We ran DFT-r2SCAN on Zn6Pt5Pd (#10) and found that its reflectance (450 nm) is 51 %, its reflectance (550 nm) is 57 %, its reflectance (633 nm) is 60 % and its reflectance (650 nm) is 60 %. We ran DFT-r2SCAN on Mg3Hf2TaN6 (C2/m) and found that its reflectance (450 nm) is 23 %, its reflectance (550 nm) is 16 %, its reflectance (633 nm) is 12 % and its reflectance (650 nm) is 11 %. We ran r2SCAN+rVV10 on Bi2AuY (#139) and found that its reflectance (450 nm) is 65 %, its reflectance (550 nm) is 67 %, its reflectance (633 nm) is 66 % and its reflectance (650 nm) is 66 %. When La4GeSb2Te (P2/m) is calculated with r2SCAN+rVV10, the reflectance (450 nm) is 34 %, the reflectance (550 nm) is 34 %, the reflectance (633 nm) is 34 % and the reflectance (650 nm) is 34 %.